Calculations on matlockite-type BaClF in P4/nmm with r2SCAN meta-GGA yield a magnetization M of 0.00 μB/atom.

With r2SCAN meta-GGA, we obtain for ZrSn(BO3)2 in R-3 a magnetization M of 0.00 μB/atom.

With r2SCAN meta-GGA, we obtain for Sc<sub>16</sub>HfCo<sub>24</sub>Ir<sub>7</sub> in C2/m a magnetization M of 0.00 μB/atom.

Calculations on Sr<sub>2</sub>FeWO<sub>6</sub> in P2<sub>1</sub>/c with r2SCAN meta-GGA yield a magnetization M of 0.40 μB/atom.